Computed values

When Hg3Zn3SeTe5 (space group P3m1) is calculated with PET-OMAD-S (machine-learned potential), the formation energy is -0.26 eV per atom.
When Ge2Te5Y2 (space group P-3m1) ((0001) biaxial strain, ε = -1.5%) is calculated with GGA-PBE, the calculated band gap is 0.98 eV.
We ran GFN1-xTB (tight binding) on As5Ga4In (space group I-4m2) and found that its volume is 24.2 Å³ per atom.
When CNZr2 (space group R-3m) is calculated with r²SCAN, the density of states within about 0.2 eV of the Fermi level is 0.241 states/eV per atom and the mean Fermi velocity is 8.516 10⁵ m/s.
We ran GGA-PBE on Ge3O8Si (space group C2/m) (+2% [001] uniaxial strain, lateral dimensions fixed) and found that its electron effective mass is 0.25 electron masses.
We ran GGA-PBEsol on CaF8Ga2H2Sr (space group I4/mmm) ((100) biaxial strain, ε = +2%) and found that its lattice constant c is 6.747 Å, its density is 3.669 g/cm³, its mean distance to the nearest neighbour is 1.935 Å, its shortest distance from F to its first shell of neighbours is 1.931 Å, its longest distance from F to its first shell of neighbours is 1.935 Å and its strain normal to the (100) plane is -1.362 %.
We ran GGA-PBE on CdS2Se2Zn3 (space group P3m1) ((0001) in-plane biaxial strain of -3.6%, no out-of-plane cell relaxation) and found that its hole mass (harmonic mean over directions) is 0.344 m_e, its energy relative to the unstrained cell is 28.06 meV/atom and its mean in-plane stress, positive in tension is -5.551 GPa.
We ran MACE-MPA-0 (machine-learned potential) on CdHgMg3SSe4 (space group Pm) ((001) in-plane biaxial strain of +2.4%, no out-of-plane cell relaxation) and found that its energy relative to the unstrained cell is 10.00 meV/atom and its mean in-plane stress, positive in tension is 2.286 GPa.
We ran MACE-MPA-0 (machine-learned potential) on Ge2O6ScTa (space group Pmm2) (remark: without LO-TO splitting) and found that its highest zone-center phonon is 765 cm⁻¹.
We ran AM05 on Ba2CuSe6Te (space group I4/m) and found that its density of states within about 0.2 eV of the Fermi level is 0.240 states/eV per atom.
When S4TaW (space group P-6m2) is calculated with rev-vdW-DF2, the volume is 18.6 Å³ per atom.
We ran PET-OMAD-S (machine-learned potential) on Ru2PtNi (space group P3m1) (-1.5% biaxial strain in the (0001) plane, other dimensions held) and found that its energy relative to the unstrained cell is 13.06 meV/atom and its mean in-plane stress, positive in tension is -11.01 GPa.